Crystal, Space group, System, Theory, Remark, Result, experiment
SnGeSeTe, R3m, -, r2SCAN+rVV10, -, atomic volume 27 Å^3/atom, -
Sn2InNi3, P6/mmm, -, DFT-PBEsol, -, formation energy from the elements -0.3 eV per atom, -
BiAg3O4, P1, -, HISS+SOC, doubtful: it includes the strain energy of another functional's geometry, energy relative to the ordered I-42m structure 71.43 meV atom⁻¹, -
sodium ferrite, P2/c, -, PBEsol+DMFT, -, largest local d moment surviving at long times in the paramagnet 4.713 Bohr magnetons; instantaneous d-shell moment (maximum over sites) 4.739 Bohr magnetons, -
Co3V, P63/mmc, (0001) plane strained biaxially by -1.5%, PET-OMat-S (machine-learned potential), -, E_strain 7.861 meV atom⁻¹; mean in-plane normal stress in the tension-positive convention -7.975 GPa, -
BiGa2Sb, P-4m2, "ordered, space group P-4m2, 33% unlike pairs", PET-MAD-S 1.6 (machine-learned potential), -, atomic volume 31 Å^3/atom, -
NiCoMnV, Pmmm, -, SevenNet-0 (machine-learned potential), doubtful: it relaxed to a cell whose proportions differ from the given one's by over 8%, B0 128 GPa, -
CrCs2ClBr5, I4mm, (001) plane strained biaxially by -2.4%, DFT-PBEsol, -, average DOS within approximately ±0.2 eV of the Fermi level 0.895 states/eV per atom; spin polarisation near the Fermi level 80.04 %; largest on-site spin moment 2.188 Bohr magnetons; E_strain 1.135 meV atom⁻¹; mean in-plane normal stress in the tension-positive convention -0.403 GPa, -
Mg2Hf2Ti, I4/mmm, -, DFT-r2SCAN, -, length of lattice vector a 3.018 Å; c 23.19 Å; ρ_calc 7.129 g/cm³; average distance from each atom to its closest neighbor 2.995 Å, -
Ti5As3, P63/mcm, -, DFT-r2SCAN, -, formation energy from the elements -1.0 eV per atom, -
hafnium disulfide, P42/nmc, -, DFT-HSE06, -, computed band-gap energy 1.5 eV, HfS2 (C6): band gap = 1.96 eV (indirect)
SnMg6O8, Fm-3m, -, MACE-MPA-0 (machine-learned potential), -, atomic volume 11 Å^3/atom, -
Cu6S3Se2Te, R3m, -, DFT-PBEsol, -, atomic volume 19 Å^3/atom, -
Zn3BeTeS3, Amm2, -, PET-OMAD-S+D3(BJ) (machine-learned potential), -, B0 76 GPa, -
POCl3, Pmn21, under 4.5 GPa, rev-vdW-DF2, -, threshold energy for strong absorption (10 per micrometer) 4.685 eV; spectral reflectance at 589 nm 10.49 %; refractive index at 589 nm 1.958; extinction coefficient at 589 nm 0.000; refractive index at 193 nm 2.413; extinction coefficient at 193 nm 0.593, -
Al7PSb6, I-4m2, uniaxial [100] strain of +1.5%, N12, -, atomic volume 27 Å^3/atom, -
Au2HgSiS3Se, Cm, on the lattice of Ag2HgSiS3Se, DFT-HSE06, -, computed band-gap energy 1.2 eV, -
C10H8N2S2, P21/c, under 4.5 GPa, HSE06+D3, -, computed Eg^dir 3.480 eV, -
SnSi2O6, C222, "+2.4% biaxial strain parallel to (001), zero out-of-plane strain", mBJ, doubtful, orientationally averaged effective hole mass (harmonic average) 3.073 m0, -
AlB2N2P, P3m1, -, BLYP, -, computed Eg^dir 1.348 eV, -
L21 Co2MnSi, -, (001) plane strained biaxially by +2.4%, PBEsol+DMFT, -, largest local d moment surviving at long times in the paramagnet 3.289 Bohr magnetons; instantaneous d-shell moment (maximum over sites) 3.492 Bohr magnetons, -
LaH2Br, R-3m, under +0.75% shear between [11-20] and [0001], HSE06+D3, -, computed Eg^dir 3.545 eV; E_strain 0.007 meV atom⁻¹; shear stress σs 0.046 GPa, -
W5MoNb, Cm, (001) plane strained biaxially by -3%, DFT-PBEsol, doubtful: it relaxed to a cell whose proportions differ from the given one's by over 8%, average DOS within approximately ±0.2 eV of the Fermi level 0.407 states/eV per atom; E_strain 44.96 meV atom⁻¹; mean in-plane normal stress in the tension-positive convention -15.20 GPa, -
AlYLa2O6, R-3, -, MS2, doubtful: it includes the strain energy of another functional's geometry, formation energy from the elements -3.5 eV per atom, -